DFT results

When the (11-20) surface of Nb2CN in P3m1 (6.6 Å film) is calculated with PBE, the surface formation energy is 1.4 J/m^2. We ran PET-OMat-S+D3(BJ) (machine-learned potential) on Ga4AlSb5 in R3m and found that its ΔHf is -0.1 eV/atom. We ran PET-OMAD-S (machine-learned potential) on Zr substituting for Ti in TiCo2NiSi5 in Imm2 (1 in 4) and found that its ΔE_sub is 0.6 eV. When Sb substituting for Ge (site 3 of 4) in SiGe in Pmm2 (1 in 12) is calculated with MS2, the theoretical largest spacing between adjacent energy levels near the Fermi level is 0.742 eV and the theoretical HOMO-LUMO gap is 0.000 eV. Measurements on Si0.5Ge0.5 (alloy, amorphous) find an optical gap of 1.43 eV (film, hydrogenated a-Si,Ge:H, about 50 at.% Ge, magnetron sputtered, Tauc plot). We ran LDA on I_Se (next to 3 Ga) in TlGaSSe in P3m1, #156 (substituted fraction x = 1/8) and found that its theoretical HOMO-LUMO gap is 0.000 eV. We ran PBE+D3(BJ) on Sb_Se in MgHgSe2 in P-4m2, #115 (substituted fraction x = 1/16) and found that its theoretical largest spacing between adjacent energy levels near the Fermi level is 0.304 eV and its theoretical HOMO-LUMO gap is 0.000 eV. When the B1 RbCl (001) surface (d_slab = 9.8 Å) is calculated with r2SCAN+D3(BJ) (remark: doubtful: it includes the strain energy of another functional's geometry), the surface formation energy is 0.2 J/m^2. When ScSi2NbTe8 in Cm, #8 is calculated with PET-OMAD-S (machine-learned potential), the Debye temperature from elastic constants is 194.6 K.